Simulation summary

| Compound | Symmetry | Case | Functional | Remark | Surface energy γ [J m⁻²] |
|---|---|---|---|---|---|
| Al2AsIn3N4(11-20) slab | R3m | 7.0 Å thick film | PET-MAD-S 1.6 (machine-learned potential) | - | 1.0 |
| AlGaSSe2(010) slab | Cc | 5.7 Å thick film | r2SCAN+SOC | doubtful: it includes the strain energy of another functional's geometry | 0.4 |
| GaAsO4 (gallium arsenate) | C222_1 | (110) face, 10.0 Å thick film | optPBE-vdW | doubtful: it includes the strain energy of another functional's geometry | 0.8 |
| Sc5CO5 | C2/m | (100) surface, 14.2 Å film | MACE-MPA-0 (machine-learned potential) | - | 2.1 |
| silver zinc indium telluride AgZnInTe3 | Cm | (010) face, 4.5 Å thick film | DFT (PBEsol) | - | 0.3 |
| CaRhSi | P4/nmm | (100) surface, 6.1 Å film | mBEEF | doubtful: it includes the strain energy of another functional's geometry | 1.2 |
| sodium uranium sulfide Na2US3 | C2/m | (010) face, 17.8 Å thick film | MACE-MPA-0 (machine-learned potential) | - | 0.9 |
| La2NiGa6 intermetallic | Fm-3m | (110) face, 12.5 Å thick film | r2SCAN meta-GGA | - | 1.1 |
| La2ZnIn intermetallic | P4/mmm | (110) face, 5.3 Å thick film | r2SCAN+SOC | doubtful: the cells may differ in a second way, such as a distortion that only some of them made, so their differences needn't come from the stated change | 0.9 |
| Cd3HgS3Se(010) slab | Cm | 10.4 Å thick film | HSE06 hybrid DFT | - | 0.3 |
| cadmium mercury telluride Cd2Hg3Te5 | Imm2 | (100) face, 4.6 Å thick film | DFT (PBEsol) | - | 0.2 |
| SrMg2PtIn intermetallic | I4mm | (100) face, 8.7 Å thick film | DFT (PBEsol) | - | 0.8 |
| ZnMoN2 | P63/mmc | (11-20) surface, 4.3 Å film | r2SCAN meta-GGA | - | 2.6 |
| YPdNiIn | F-43m | (110) surface, 4.6 Å film | HSEsol+SOC | doubtful: it includes the strain energy of another functional's geometry | 1.1 |
| barium copper oxide Ba2CuO4 | I4/mmm | (001) face, 19.1 Å thick film | r2SCAN+D3(BJ)-ATM | doubtful | 0.5 |
| F4O2Rb2Te(110) slab | C2/m | 10.4 Å thick film | HSE06 hybrid DFT | - | 0.2 |
| Pd2Te3 | R-3m | (11-20) surface, 4.0 Å film | DFT (PBEsol) | - | 0.5 |
| YAg2Al2 | P4/nmm | (110) surface, 6.4 Å film | DFT (PBEsol) | - | 1.4 |
| CdSiSb2 | I-42d | (110) surface, 4.5 Å film | HSE06 hybrid DFT | - | 0.4 |
| titanium vanadium carbide TiVC | I-42d | (110) face, 9.7 Å thick film | DFT (PBEsol) | - | 3.3 |
| Co3Al4 | R-3m | (0001) surface, 19.2 Å film | DFT-LDA | doubtful: it includes the strain energy of another functional's geometry | 2.0 |
| Sc4AgCu | P4/mmm | (110) surface, 4.6 Å film | r2SCAN meta-GGA | - | 1.2 |
| Mg2PdSn2 intermetallic | I4_1/amd | (101) face, 9.1 Å thick film | HSE06 hybrid DFT | doubtful: it includes the strain energy of another functional's geometry | 0.6 |
| Ti4CoAg intermetallic | P4/mmm | (101) face, 11.3 Å thick film | r2SCAN meta-GGA | - | 2.2 |